Relaxed structures from a DFT study of P on B's site at the As core of the 30° Shockley partial in BAs (F-43m)

They can include metastable forms and reference structures, such as a clean host or a free molecule. Learned potentials proposed many of the starting structures, and made any amorphous part.

The defect in the dipole's cell (As288B287P, charge -2), relaxed in r2SCAN:
576
Lattice="18.0959 -16.6167 0.8433 17.1672 16.6167 -0.6945 0 0 13.5337" pbc="T T T"
As 10.562 7.951 -0.254
B 10.579 5.851 -0.213
B 12.537 8.636 -0.158
B 24.261 8.649 -0.213
As 14.544 5.175 -0.096
As 20.405 5.183 -0.088
B 16.495 5.868 -0.081
B 22.341 5.883 -0.136
As 16.472 7.94 -0.099
As 22.323 7.946 -0.147
B 18.425 8.629 -0.098
As 12.546 10.719 -0.144
As 18.428 10.7 -0.078
B 14.522 11.398 -0.084
B 20.379 11.39 -0.1
As 12.68 2.397 -0.027
As 18.524 2.415 -0.008
P 8.428 2.935 -0.04
B 14.616 3.101 -0.032
B 20.454 3.114 -0.04
As 14.565 13.473 -0.021
As 20.403 13.461 -0.048
B 16.536 14.167 0.001
As 16.686 -0.353 0.1
B 12.822 0.323 0.111
B 18.609 0.342 0.075
B 22.656 -2.407 0.225
As 10.921 -0.396 0.185
B 10.95 -2.476 0.267
As 24.705 -5.855 0.377
B 9.057 -5.289 0.403
As 9.048 -3.261 0.399
As 26.685 -3.02 0.422
As 7.094 -5.922 0.496
B 26.679 -5.135 0.473
B 5.179 -2.468 0.603
As 5.219 -0.37 0.718
B 28.703 -2.376 0.773
B 3.323 0.345 0.798
As 34.746 -0.355 0.961
B 32.836 0.352 1.011
As 3.498 2.43 0.969
B 5.485 3.092 1
As 5.579 5.175 1.118
As 28.846 -0.295 1.151
B 29.107 3.186 1.291
As 29.135 5.235 1.321
B 7.568 5.861 1.33
B 25.252 5.919 1.442
As 25.243 7.967 1.448
B 9.566 8.657 1.399
As 27.176 2.525 1.485
As 11.607 5.161 1.531
As 23.324 5.199 1.542
B 23.362 3.132 1.585
As 17.484 5.178 1.621
B 13.557 5.872 1.578
B 19.426 5.871 1.605
As 13.531 7.947 1.552
As 19.404 7.94 1.59
B 15.492 8.635 1.589
B 21.349 8.631 1.557
As 15.498 10.708 1.609
As 21.349 10.695 1.574
B 17.459 11.397 1.624
B 21.537 0.351 1.734
As 9.961 2.293 1.744
As 15.61 2.411 1.692
As 21.441 2.424 1.652
B 11.798 3.093 1.692
B 17.543 3.107 1.675
As 17.495 13.47 1.68
B 19.45 14.166 1.668
As 15.774 -14.173 1.844
B 17.727 -13.474 1.829
As 8.096 -0.544 1.823
As 13.792 -0.364 1.819
As 19.608 -0.348 1.77
As 25.395 -0.294 1.754
B 15.711 0.338 1.783
As 17.785 -11.402 1.893
B 19.747 -10.711 1.906
As 19.771 -8.637 1.939
B 15.864 -7.944 1.941
As 15.851 -5.876 1.935
B 17.798 -5.184 1.922
As 17.756 -3.114 1.879
B 13.855 -2.438 1.894
B 19.7 -2.42 1.874
B 9.973 0.255 1.894
B 13.909 -10.697 1.952
As 13.917 -8.635 1.974
B 21.737 -7.949 1.982
As 21.734 -5.872 1.97
B 11.956 -5.215 1.99
B 23.697 -5.173 2.035
As 11.929 -3.15 1.957
As 23.666 -3.093 1.966
B 25.618 -2.359 2.022
As 25.686 -8.655 2.144
B 10.031 -7.985 2.069
As 10.026 -5.942 2.075
B 8.089 -2.562 2.095
As 27.676 -5.858 2.211
B 6.125 -5.238 2.213
B 27.162 0.572 2.172
As 6.139 -3.182 2.251
B 29.663 -5.195 2.379
As 29.702 -3.114 2.45
B 6.314 0.316 2.386
B 31.704 -2.442 2.523
As 2.363 -0.357 2.479
B 0.445 0.348 2.53
As 31.891 -0.356 2.689
As 6.592 2.38 2.668
B 30.017 0.348 2.772
As 30.07 2.453 2.922
B 28.165 5.93 3.035
B 8.666 3 3.142
B 26.204 3.292 3.137
As 8.603 5.116 3.053
As 26.205 5.297 3.131
As 10.561 7.946 3.126
B 10.572 5.85 3.167
B 22.348 5.881 3.247
As 22.327 7.945 3.236
B 12.534 8.638 3.225
B 24.27 8.636 3.17
As 12.545 10.722 3.243
As 24.326 2.462 3.28
B 20.461 3.112 3.345
As 14.554 5.177 3.295
As 20.41 5.182 3.296
B 16.501 5.872 3.306
As 16.476 7.943 3.286
B 18.428 8.634 3.286
As 18.434 10.705 3.304
B 14.52 11.4 3.303
B 20.386 11.397 3.282
As 20.42 13.47 3.329
B 24.361 0.37 3.393
As 12.739 2.402 3.394
As 18.531 2.415 3.38
B 14.656 3.105 3.389
As 14.562 13.475 3.37
B 16.535 14.168 3.391
As 18.681 -14.178 3.506
B 20.654 -13.481 3.521
As 16.692 -0.352 3.488
As 22.479 -0.335 3.464
B 12.815 0.319 3.501
B 18.624 0.343 3.46
B 14.835 -13.464 3.564
As 14.873 -11.395 3.621
As 20.723 -11.409 3.594
B 16.822 -10.705 3.598
As 16.838 -8.635 3.626
B 18.792 -7.945 3.628
As 18.782 -5.874 3.622
B 14.87 -5.188 3.63
B 20.737 -5.184 3.642
As 14.831 -3.12 3.593
As 20.696 -3.112 3.591
B 16.768 -2.424 3.563
B 22.642 -2.406 3.613
As 10.911 -0.421 3.586
B 22.707 -10.732 3.652
As 11.001 -8.641 3.747
As 22.727 -8.646 3.686
B 12.944 -7.946 3.679
As 12.931 -5.886 3.677
B 10.958 -2.484 3.662
B 24.7 -7.95 3.798
As 24.709 -5.855 3.762
B 9.055 -5.265 3.778
As 9.042 -3.223 3.776
As 26.699 -3.034 3.799
As 7.101 -5.924 3.879
B 26.686 -5.14 3.854
B 5.202 -2.453 3.978
B 27.224 0.568 3.995
B 28.731 -2.393 4.135
As 5.292 -0.356 4.09
B 3.369 0.343 4.162
As 3.559 2.426 4.339
As 34.738 -0.355 4.369
As 28.978 -0.319 4.412
B 32.816 0.349 4.422
B 5.588 3.092 4.388
As 5.603 5.173 4.504
B 29.123 3.196 4.639
As 27.207 2.518 4.714
As 29.139 5.241 4.692
B 7.59 5.841 4.688
B 9.567 8.657 4.779
As 9.676 2.342 4.931
As 11.579 5.161 4.901
As 23.322 5.203 4.935
B 25.251 5.926 4.856
As 13.524 7.942 4.932
As 25.241 7.975 4.855
B 21.349 8.633 4.939
As 25.524 -0.279 5.014
As 21.438 2.425 5.046
B 11.639 3.083 4.997
B 23.358 3.136 4.977
As 17.486 5.178 5.008
B 13.542 5.864 4.958
B 19.428 5.872 4.989
As 19.405 7.941 4.973
B 15.489 8.631 4.972
As 15.5 10.704 4.991
As 21.35 10.697 4.955
B 17.462 11.395 5.005
B 19.463 14.167 5.046
As 8.048 -0.537 5.101
B 21.519 0.352 5.143
As 15.624 2.411 5.09
B 17.553 3.107 5.071
As 17.505 13.468 5.06
As 15.77 -14.175 5.233
B 17.728 -13.475 5.215
As 13.774 -0.363 5.212
As 19.598 -0.348 5.174
B 9.878 0.288 5.224
B 15.703 0.337 5.172
As 17.787 -11.403 5.277
B 13.911 -10.692 5.33
B 19.753 -10.711 5.289
As 19.774 -8.636 5.321
B 15.863 -7.941 5.324
As 15.85 -5.874 5.32
B 17.796 -5.183 5.306
As 17.754 -3.114 5.266
As 23.68 -3.081 5.345
B 13.847 -2.436 5.284
B 19.697 -2.42 5.261
As 13.918 -8.631 5.357
B 21.741 -7.949 5.363
As 21.739 -5.868 5.351
B 11.951 -5.21 5.381
B 23.704 -5.166 5.416
As 11.919 -3.148 5.352
B 25.644 -2.345 5.386
As 25.697 -8.672 5.517
B 10.024 -7.965 5.461
As 10.014 -5.913 5.467
B 8.073 -2.522 5.478
As 27.674 -5.858 5.596
B 6.124 -5.232 5.594
As 6.142 -3.177 5.629
B 29.656 -5.19 5.767
As 29.689 -3.104 5.844
As 2.4 -0.356 5.849
B 6.338 0.31 5.817
B 31.684 -2.435 5.914
B 0.482 0.346 5.904
As 31.793 -0.343 6.101
As 6.554 2.375 6.112
B 29.846 0.382 6.192
As 30.017 2.465 6.308
As 8.579 5.124 6.439
B 28.172 5.914 6.414
B 8.579 3.018 6.499
B 26.266 3.122 6.509
As 26.241 5.206 6.507
B 10.556 5.845 6.547
As 10.555 7.942 6.507
B 22.343 5.887 6.632
As 22.324 7.951 6.62
B 12.529 8.632 6.605
B 24.262 8.66 6.555
As 12.545 10.716 6.622
B 24.513 0.383 6.741
As 12.636 2.394 6.734
As 24.349 2.444 6.655
B 14.59 3.1 6.745
B 20.458 3.115 6.733
As 14.534 5.173 6.673
As 20.408 5.185 6.681
B 16.49 5.867 6.688
As 16.47 7.939 6.669
B 18.425 8.63 6.67
As 18.432 10.702 6.688
B 14.521 11.397 6.681
B 20.385 11.394 6.666
As 14.566 13.471 6.745
As 20.418 13.466 6.714
As 22.562 -0.335 6.824
B 18.607 0.342 6.847
As 18.53 2.416 6.769
B 16.539 14.166 6.764
As 18.7 -14.179 6.877
B 14.805 -13.47 6.945
B 20.679 -13.483 6.886
B 16.764 -2.425 6.948
As 10.823 -0.38 6.944
As 16.681 -0.353 6.874
B 12.758 0.322 6.886
As 14.862 -11.398 7.002
As 20.73 -11.41 6.972
B 16.815 -10.706 6.977
B 22.711 -10.731 7.03
As 16.835 -8.635 7.007
B 18.791 -7.943 7.008
As 18.784 -5.872 7.003
B 14.867 -5.189 7.014
B 20.741 -5.181 7.023
As 14.826 -3.121 6.978
As 20.703 -3.107 6.971
B 10.924 -2.451 7.036
B 22.656 -2.406 6.991
As 10.998 -8.647 7.128
As 22.73 -8.646 7.066
B 12.941 -7.951 7.064
As 12.926 -5.889 7.062
As 24.709 -5.858 7.143
B 24.705 -7.958 7.172
B 9.038 -5.222 7.176
B 26.68 -5.135 7.238
As 9.006 -3.164 7.174
As 26.685 -3.021 7.189
As 7.093 -5.907 7.264
B 5.2 -2.461 7.365
B 28.703 -2.377 7.54
As 5.308 -0.373 7.481
B 3.38 0.337 7.549
As 34.752 -0.357 7.72
As 3.53 2.424 7.726
B 32.84 0.351 7.772
B 5.537 3.102 7.784
As 28.846 -0.296 7.917
As 5.585 5.181 7.891
B 29.106 3.187 8.055
As 29.134 5.236 8.085
B 7.573 5.845 8.075
B 25.253 5.923 8.209
As 25.241 7.973 8.215
B 9.563 8.654 8.161
As 9.613 2.341 8.3
As 27.175 2.525 8.251
As 11.56 5.156 8.282
As 23.326 5.202 8.309
B 13.528 5.859 8.342
As 13.516 7.939 8.316
B 21.345 8.63 8.325
As 21.345 10.692 8.342
As 21.446 2.425 8.421
B 11.589 3.076 8.374
B 17.529 3.105 8.444
B 23.366 3.134 8.353
As 17.477 5.176 8.389
B 19.422 5.869 8.372
As 19.401 7.937 8.357
B 15.482 8.628 8.355
As 15.493 10.704 8.375
B 17.456 11.394 8.389
As 17.495 13.468 8.444
B 19.452 14.162 8.429
As 19.61 -0.348 8.537
As 25.396 -0.294 8.52
B 15.687 0.338 8.55
B 21.539 0.352 8.501
As 15.585 2.41 8.455
As 15.768 -14.174 8.598
B 17.715 -13.473 8.574
As 17.757 -3.114 8.646
B 19.701 -2.42 8.641
As 13.756 -0.359 8.584
B 9.789 0.291 8.607
As 17.783 -11.402 8.651
B 13.909 -10.697 8.717
B 19.746 -10.708 8.661
As 13.917 -8.635 8.739
As 19.77 -8.635 8.699
B 15.863 -7.943 8.706
B 21.736 -7.946 8.74
As 15.851 -5.876 8.701
As 21.734 -5.87 8.732
B 17.798 -5.184 8.688
As 11.905 -3.132 8.723
As 23.667 -3.093 8.731
B 13.837 -2.431 8.664
B 10.023 -7.964 8.837
As 10.01 -5.91 8.843
B 11.945 -5.2 8.759
B 23.697 -5.173 8.797
B 25.618 -2.358 8.788
As 25.69 -8.669 8.901
B 8.048 -2.517 8.914
B 27.163 0.572 8.938
As 27.675 -5.861 8.977
B 6.119 -5.239 8.983
As 6.128 -3.187 9.022
B 29.661 -5.197 9.145
As 29.701 -3.116 9.215
As 2.373 -0.361 9.227
B 6.244 0.32 9.199
B 31.704 -2.443 9.288
As 8.063 -0.526 9.315
B 0.45 0.345 9.284
As 31.892 -0.356 9.452
B 30.018 0.348 9.536
As 6.473 2.382 9.493
As 30.071 2.452 9.685
As 8.562 5.124 9.824
B 28.166 5.93 9.797
B 8.518 3.02 9.885
B 26.207 3.292 9.904
As 26.207 5.297 9.897
B 10.546 5.841 9.933
As 10.549 7.941 9.893
B 24.268 8.635 9.939
As 24.329 2.462 10.047
B 22.347 5.88 10.014
As 22.325 7.943 10.003
B 12.525 8.631 9.992
As 12.54 10.718 10.009
B 20.376 11.388 10.05
As 12.623 2.391 10.114
As 18.527 2.414 10.141
B 14.579 3.1 10.124
B 20.459 3.111 10.109
As 14.53 5.172 10.054
As 20.409 5.181 10.062
B 16.486 5.865 10.07
As 16.467 7.937 10.051
B 18.421 8.627 10.052
As 18.426 10.698 10.071
B 14.517 11.397 10.07
As 14.56 13.474 10.136
As 20.402 13.457 10.098
As 18.652 -14.178 10.243
B 20.599 -13.478 10.24
As 16.689 -0.352 10.246
As 22.481 -0.336 10.23
B 18.622 0.342 10.222
B 24.363 0.37 10.159
B 16.533 14.166 10.155
B 14.835 -13.465 10.325
As 20.706 -11.405 10.347
B 16.766 -2.424 10.326
As 10.843 -0.38 10.329
B 12.774 0.32 10.272
As 14.872 -11.397 10.384
B 16.821 -10.706 10.359
B 22.685 -10.714 10.405
As 16.838 -8.636 10.39
As 22.718 -8.636 10.445
B 12.944 -7.946 10.443
B 18.792 -7.945 10.391
As 12.929 -5.885 10.437
As 18.783 -5.875 10.387
B 14.87 -5.188 10.394
B 20.737 -5.185 10.407
As 14.829 -3.119 10.353
As 20.697 -3.113 10.356
B 10.922 -2.459 10.423
B 22.643 -2.407 10.378
As 11.002 -8.641 10.506
B 24.694 -7.95 10.55
As 24.707 -5.855 10.524
As 7.095 -5.926 10.649
B 9.046 -5.258 10.571
B 26.685 -5.141 10.619
As 9.015 -3.212 10.569
As 26.7 -3.035 10.566
B 5.177 -2.473 10.744
B 27.225 0.567 10.761
B 28.731 -2.394 10.901
As 5.231 -0.386 10.85
B 3.33 0.34 10.935
As 34.737 -0.356 11.128
As 3.429 2.435 11.064
B 5.358 3.126 11.075
As 28.98 -0.319 11.178
B 32.815 0.349 11.184
As 5.544 5.19 11.259
B 29.128 3.194 11.405
B 7.548 5.857 11.44
As 27.21 2.517 11.481
As 29.142 5.239 11.456
B 9.56 8.653 11.547
B 25.251 5.922 11.622
As 25.242 7.969 11.62
As 9.649 2.314 11.657
B 23.358 3.134 11.743
As 11.566 5.156 11.665
As 23.322 5.201 11.701
B 13.534 5.858 11.727
As 13.519 7.938 11.699
As 19.4 7.937 11.739
B 15.485 8.626 11.738
B 21.345 8.627 11.707
As 21.342 10.69 11.724
As 25.525 -0.279 11.78
As 15.599 2.41 11.829
As 21.437 2.424 11.81
B 11.61 3.079 11.783
B 17.537 3.105 11.819
As 17.48 5.176 11.768
B 19.424 5.869 11.753
As 15.495 10.701 11.758
B 17.457 11.392 11.773
As 17.495 13.465 11.829
B 19.45 14.162 11.816
As 19.598 -0.349 11.937
B 15.706 0.338 11.926
B 21.519 0.35 11.908
As 15.766 -14.175 11.996
B 17.72 -13.476 11.973
As 17.782 -11.403 12.041
As 17.755 -3.115 12.029
B 13.849 -2.435 12.042
B 19.698 -2.421 12.026
As 13.783 -0.362 11.959
B 9.837 0.275 12.043
B 13.914 -10.694 12.095
B 19.744 -10.71 12.051
As 13.92 -8.633 12.12
As 19.77 -8.636 12.086
B 15.865 -7.943 12.089
B 21.736 -7.945 12.128
As 15.851 -5.876 12.084
As 21.737 -5.867 12.118
B 11.953 -5.211 12.14
B 17.797 -5.185 12.071
As 11.92 -3.144 12.1
As 23.68 -3.082 12.11
B 10.03 -7.984 12.223
As 10.024 -5.941 12.226
B 23.703 -5.167 12.18
B 25.644 -2.346 12.152
As 25.677 -8.658 12.28
B 8.052 -2.554 12.306
As 27.671 -5.859 12.364
B 6.116 -5.244 12.364
As 6.116 -3.191 12.406
B 29.655 -5.191 12.534
As 29.688 -3.105 12.611
As 8.033 -0.534 12.616
As 2.367 -0.359 12.62
B 6.171 0.305 12.551
B 31.684 -2.435 12.68
B 0.46 0.347 12.674
As 6.212 2.37 12.711
As 31.795 -0.343 12.867
B 29.847 0.383 12.959
As 30.022 2.466 13.078
As 8.57 5.267 13.195
B 28.176 5.906 13.18
B 26.267 3.12 13.275
As 26.242 5.203 13.273
As 24.349 2.443 13.422
B 24.512 0.382 13.507
As 18.674 -14.177 13.649
As 22.561 -0.336 13.59
B 14.813 -13.471 13.717
B 20.634 -13.479 13.656
As 20.712 -11.407 13.741
B 16.817 -10.709 13.747
As 14.832 -3.123 13.738
As 20.702 -3.108 13.738
B 16.767 -2.425 13.71
As 14.864 -11.399 13.771
B 22.689 -10.722 13.8
As 16.836 -8.637 13.775
As 22.72 -8.641 13.836
B 12.944 -7.955 13.827
B 18.792 -7.946 13.777
As 12.932 -5.892 13.822
As 18.784 -5.873 13.771
B 14.871 -5.192 13.777
B 20.74 -5.182 13.791
As 11.003 -8.66 13.892
B 24.695 -7.953 13.943
